Computed values

- C10H18 [P2_1/c], at a pressure of 1.5 GPa: TM (remark: doubtful) electron effective mass m* 1.87 mₑ
- Ruddlesden–Popper Sr3Ti2O7 [I4/mmm], -1.5% biaxial strain in the (110) plane: PBEsol electron effective mass m* 0.57 mₑ
- Ga2Sc3Lu2N7 [I4mm]: r2SCAN electron effective mass m* 0.22 mₑ
- In2Sc2SeS5 [Cm]: optPBE-vdW electron effective mass m* 0.23 mₑ
- Al2SSe2 [I4_1md], under uniaxial strain of -2.4% in the [110] direction: MGGAC electron effective mass m* 0.44 mₑ
- Cd2Mg2CsAs3 [Pmmm]: PBEsol electron effective mass m* 0.09 mₑ
- ZrSc2SrO6 [P4/mmm]: PBEsol electron effective mass m* 0.77 mₑ
- InBiCa2S5 [Cmc2_1], at a pressure of 4 GPa: PBEsol electron effective mass m* 0.27 mₑ
- PdNa2F3Cl [Amm2]: PBEsol electron effective mass m* 1.03 mₑ
- SnCd3Pb2S6 [P3m1]: PBEsol (remark: doubtful: the gap is so narrow that the bands may be inverted) electron effective mass m* 0.20 mₑ
- TlBiF6 [R-3]: TM electron effective mass m* 0.68 mₑ
- As2S3 [P2_1/m], keeping the Sb2S3 lattice: rev-vdW-DF2 electron effective mass m* 0.20 mₑ
- KCsTeSe [P3m1], +2.4% uniaxial deformation along [11-20], cell otherwise fixed: WC electron effective mass m* 0.37 mₑ
- GaAlS2 [Cm]: rVV10 (remark: doubtful) electron effective mass m* 0.47 mₑ
- Y2S2Se [Immm]: PBEsol electron effective mass m* 0.42 mₑ
- LaBaNaBr6 [P3], +1% biaxial strain in (0001), no Poisson relaxation: HSE06 (remark: doubtful: the differences between the cells may be largely numerical noise or rounding) electron effective mass m* 1.28 mₑ
- MgF2 [Cmce]: GLLB-SC electron effective mass m* 0.63 mₑ
- SnZr2S2Se4 [P3m1]: r2SCAN+rVV10 electron effective mass m* 0.48 mₑ
- KAu2P [I-42d], -1.5% biaxial strain in the (001) plane: MGGAC (remark: doubtful) electron effective mass m* 0.18 mₑ
- In2Ga3N5 [R3m]: r2SCAN electron effective mass m* 0.09 mₑ
- BaGa2Se4 [Cccm]: SCAN electron effective mass m* 0.38 mₑ
- Zn2GeSn3O6 [Cm]: AM05+U electron effective mass m* 0.60 mₑ
- Ga4In3P6As [R3m]: PBEsol electron effective mass m* 0.07 mₑ
- C2N4O4S3 [C2/c], at 3 GPa: SCAN+rVV10 electron effective mass m* 2.40 mₑ